First-principles data

crystal; case; method; remark; result
H_i point defect near the interface of a-HfO₂ on a-Al₂O₃; 1.1 Å into the amorphous Al2O3 from interface 1, bonded to 1 O at charge +1, bonded to 1 Al + 1 Hf at charge -1; HSE06; "one site in one model; a metastable level; its depth differs with its charge; this method missed its lab check"; "thermodynamic transition level ε(+1/0) relative to the valence band maximum of amorphous HfO₂ 5.33 eV; EC − Et (+1/0, a-HfO₂) 0.22 eV; thermodynamic transition level ε(+1/0) relative to the valence band maximum of amorphous Al₂O₃ 5.44 eV; EC − Et (+1/0, a-Al₂O₃) 0.00 eV"
O-vacancy complex with 2 N in place of 2 neighboring O, near the interface between amorphous HfO₂ and the amorphous SiO₂ beneath it; 1.2 Å into the amorphous HfO2 from interface 1; TASK; "one site in one model; involves a charge at which two N have bonded as N2 or its anion; the defect moves or rebonds away from this site; a nearby site is lower; a lower state of another sort isn't counted; an unsure charge correction; the same calculation in HSE06 missed its lab check"; thermodynamic transition level ε(+5/0) relative to the valence band maximum of amorphous HfO₂ 1.87 eV